Simulation summary

Compound; Symmetry; Method; Remark; Enthalpy of mixing ΔH_mix from the Pmm2 end members Al4As3Sb and Al4As3P [meV/atom]
Al12As9SbP2; Pm; LDA; doubtful: it includes the strain energy of another functional's geometry; 3.778